alpha-aluminum oxide (#167), carbon substituting for aluminum paired with an oxygen self-interstitial, charge +2, spin 1/2, about C1 symmetry, nucleus: O with 1 O at 1.40 Å and 3 Al at 1.93 to 2.09 Å, 3.22 Å from the atom with the most spin by r2SCAN on HSE06 geometries (remark: in a test radical the isotropic part was over 25% off the all-electron value) => isotropic ¹⁷O hyperfine coupling a -7.73 MHz, axial ¹⁷O hyperfine coupling b (A∥ = a + 2b) -8.50 MHz
alpha-quartz silicon dioxide (#154), chromium substituting for silicon, charge -2, spin 2, about C2 symmetry, nucleus: O with 1 Si at 1.55 Å and 1 Cr at 1.97 Å, 1.97 Å from the atom with the most spin, mean of 2 alike by r2SCAN on HSE06 geometries (remark: in a test radical the isotropic part was over 25% off the all-electron value) => isotropic ¹⁷O hyperfine coupling a -2.95 MHz, axial ¹⁷O hyperfine coupling b (A∥ = a + 2b) -1.04 MHz
baddeleyite-type hafnia, tantalum interstitial, charge +2, spin 1/2, about C1 symmetry, nucleus: O with 1 Ta at 2.10 Å and 3 Hf at 2.13 to 2.21 Å, 2.1 Å from the atom with the most spin by HSE06 => isotropic ¹⁷O hyperfine coupling a -0.81 MHz, axial ¹⁷O hyperfine coupling b (A∥ = a + 2b) -5.43 MHz, quadrupole coupling eQVzz/h of ¹⁷O 2.04 MHz, field-gradient asymmetry η 0.85, net spin on the atom (in its Voronoi cell) 0.052 electrons, net p spin on the atom (in its PAW sphere) 0.011 electrons
monoclinic InGaZnO$_{4}$ (IGZO) (#10), aluminum substituting for zinc paired with nitrogen substituting for oxygen, Ga and Zn ordered in rows, charge +1, spin 1/2, on the O site with 2 Ga and 2 Zn at a mean 2.03 Å, about Cs symmetry, nucleus: O with 2 Ga at 1.89 to 2.17 Å and 2 Zn at 1.96 to 1.99 Å, 2.81 Å from the atom with the most spin, mean of 2 alike by HSE06 => isotropic ¹⁷O hyperfine coupling a -11.0 MHz, axial ¹⁷O hyperfine coupling b (A∥ = a + 2b) -5.20 MHz, net spin on the atom (in its Voronoi cell) 0.027 electrons, net s spin on the atom (in its PAW sphere) 0.002 electrons, net p spin on the atom (in its PAW sphere) 0.024 electrons
monoclinic zirconium dioxide, zirconium vacancy, charge -1, spin 1/2, about C1 symmetry, nucleus: O with 1 O at 1.31 Å and 1 Zr at 2.75 Å, part of the defect and with the most spin by HSE06 (remark: the state is in doubt) => isotropic ¹⁷O hyperfine coupling a -51.2 MHz, axial ¹⁷O hyperfine coupling b (A∥ = a + 2b) -109 MHz, quadrupole coupling eQVzz/h of ¹⁷O 17.9 MHz, field-gradient asymmetry η 0.64, net spin on the atom (in its Voronoi cell) 0.635 electrons, net s spin on the atom (in its PAW sphere) 0.011 electrons
β-gallium(III) oxide, oxygen self-interstitial, charge -1, spin 1/2, about Ci symmetry, nucleus: O with 2 Ga at 2.00 Å and 2 O at 2.13 Å, part of the defect and with the most spin by HSE06 (remark: this charge is never the stable one) => isotropic ¹⁷O hyperfine coupling a -44.2 MHz, axial ¹⁷O hyperfine coupling b (A∥ = a + 2b) -117 MHz, quadrupole coupling eQVzz/h of ¹⁷O -10.0 MHz, field-gradient asymmetry η 0.68, net spin on the atom (in its Voronoi cell) 0.698 electrons, net s spin on the atom (in its PAW sphere) 0.011 electrons